Calculated properties

DFT (PBEsol) predicts that Mo substituting for As in BaMg2As2O8 (space group R-3) (1 in 8) has a net spin moment of the cell of 0.936 μB.